Calculated properties

Compound	Functional	Remark	Reaction energy (each species adsorbed separately) [eV]
the reaction CH3CHCHC* → CH2CHCHC* + H* on Al-terminated Ni2Al3(10-11)	RPBE//rev-vdW-DF2	not checked against measurements	-0.13
C–C scission C2(a) → 2 C(a) on the Ir(100) slab	RPBE//rev-vdW-DF2	not checked against measurements	-1.23